Computed values

With DFT-PBE, we obtain for In3P2As (space group Imm2) (+3% uniaxial strain along [100]) an E(ε) − E(0) of 5.586 meV/atom and an axial stress under uniaxial loading (tensile positive) of 2.159 GPa.
Calculations on ordered Ga0.5Al1.5O3 (space group #146) (under biaxial strain of +1.2% in the (0001) plane) with SevenNet-l3i5 (machine-learned potential) yield an E(ε) − E(0) of 4.057 meV/atom and a half-trace of the in-plane stress tensor (compression negative) of 5.877 GPa.
With PET-MAD-S 1.6 (machine-learned potential), we obtain for VW (space group #141) (under biaxial strain of -3% in the (001) plane) an E(ε) − E(0) of 29.11 meV/atom and a half-trace of the in-plane stress tensor (compression negative) of -11.16 GPa.
With GFN1-xTB (tight binding), we obtain for ordered Ge0.25Si0.75 (space group #42) (under biaxial strain of +2% in the (100) plane) an E(ε) − E(0) of 7.751 meV/atom and a half-trace of the in-plane stress tensor (compression negative) of 2.571 GPa.